Computed values

| compound | space group | case | theory | remark | result | experiment |
|---|---|---|---|---|---|---|
| orthorhombic calcium dichloride | Pnnm, No. 58 | - | PBEsol | - | calculated bandgap energy 5.4 eV | band gap = 10.5 eV (single crystal, XPS and quantum yield) |
| PbTaS₂ | P6₃/mmc, No. 194 | - | AM05 | - | cell volume per atom 21 Å3/atom | - |
| WC-type molybdenum monocarbide | - | sheared by +2.25% between the [11̄00] and [112̄0] axes | r2SCAN | without LO-TO splitting | ω_max(Γ) 605 1/cm | - |
| Ti₃SnCGe₃ | Cm, No. 8 | - | SCAN | doubtful: it includes the strain energy of another functional's geometry | ΔE_f -0.1 eV per atom | - |
| InAg₂Ni | P3m1, No. 156 | under 4 GPa | PBEsol | - | lattice parameter a 2.922 angstrom; length of lattice vector c 8.591 angstrom; ρ_calc 10.17 g/cm3; mean nearest-neighbour distance 2.654 angstrom; shortest Ag–neighbor distance in the first coordination shell 2.619 angstrom; longest Ag–X distance (X = first-shell neighbor) 2.922 angstrom | - |
| Ta₂LiCsO₆ | Amm2, No. 38 | - | WC | - | m_e* 0.60 mₑ | - |
| SiPSe₃ | C2/m, No. 12 | - | rev-vdW-DF2 | - | ρ_calc 4.241 g/cm3; mean nearest-neighbour distance 2.338 angstrom; lattice parameter a 7.202 angstrom; b 10.43 angstrom; length of lattice vector c 6.719 angstrom; ∠(a, c) of the conventional cell 113.3 deg | - |
| MgYGe | Cmcm, No. 63 | - | MACE-MPA-0 (machine-learned potential) | - | bulk modulus B_0 61 GPa | - |
| PtFe₂VSb₈ | P2/m, No. 10 | - | PBE | - | lattice parameter a 5.878 angstrom; b 3.362 angstrom; length of lattice vector c 13.41 angstrom; ∠(a, c) of the conventional cell 90.10 deg | - |
| La2CoMnO6 | Fm-3m | - | LDA | - | lowest optical phonon frequency at Γ (imaginary shown as negative) -141.1 1/cm | - |
| stannous telluride (SnTe) | P6₃/mmc, No. 194 | - | LDA | - | DOS within ~0.2 eV of E_F 0.162 states/eV per atom; avg. Fermi velocity v_F 6.044 10⁵ m/s | - |
| HfSnSSe3 | P3m1 | at 1.5 GPa | PBE+D3(BJ) | - | lowest optical phonon frequency at Γ (imaginary shown as negative) 30.23 1/cm | - |
| NaSbO3 | Cmcm | - | MACE-MPA-0 (machine-learned potential) | - | lowest optical phonon frequency at Γ (imaginary shown as negative) -86.38 1/cm | - |
| wurtzite gallium mononitride | - | +1% [112̄0] uniaxial strain, lateral dimensions fixed | GLLB-SC | - | calculated bandgap energy 2.8 eV | unstrained GaN (P63mc): band gap = 3.3 eV (298 K) |
| In₄TeSeS₂ | P3m1, No. 156 | - | PBE+D3(BJ) | - | mean nearest-neighbour distance 2.643 angstrom; lattice parameter a 4.022 angstrom; average distance from the In site to its 4 nearest neighbors 2.679 angstrom | - |
| PbGe | I4̄m2, No. 119 | - | PBE | - | ρ_calc 8.863 g/cm3; mean nearest-neighbour distance 2.972 angstrom; lattice parameter a 5.726 angstrom; length of lattice vector c 3.198 angstrom; average distance from the Ge site to its 6 nearest neighbors 3.048 angstrom | - |
| Ta₂F | Fmmm, No. 69 | - | RPBE | doubtful: it includes the strain energy of another functional's geometry | ΔE_f -0.7 eV per atom | - |
| VNb₄C₅ | R3̄m, No. 166 | under 6 GPa | r2SCAN | - | DOS within ~0.2 eV of E_F 0.409 states/eV per atom | - |
| Si₃CGe₂ | P3m1, No. 156 | (0001)-plane biaxial strain: +2.25% | SCAN | - | cell volume per atom 18 Å3/atom | - |
| TaZrSi₄ | Pmma, No. 51 | - | SevenNet-0 (machine-learned potential) | - | G_H 51.96 GPa; isotropic Young's modulus in the Voigt–Reuss–Hill (VRH) scheme 140.2 GPa | - |
| Ti₈CN₇ | Cmmm, No. 65 | (001)-plane biaxial strain: +1% | PBE | - | DOS within ~0.4 eV of E_F 0.411 states/eV per atom; energy relative to the unstrained structure 3.597 meV per atom; mean in-plane normal stress in the tension-positive convention 6.068 GPa | - |
| GeSiN₂O | P1, No. 1 | P1 site ordering, fraction of unlike pairs = 64% | PBEsol+D3(BJ) | doubtful: it includes the strain energy of another functional's geometry | ΔE_f -1.3 eV per atom | - |
| BiIn₂HgMg₂ | Pm, No. 6 | - | LDA | - | cell volume per atom 23 Å3/atom | - |
| BaCsBr₃ | Pnma, No. 62 | - | PET-OMat-S (machine-learned potential) | without LO-TO splitting | ω_max(Γ) 130 1/cm | - |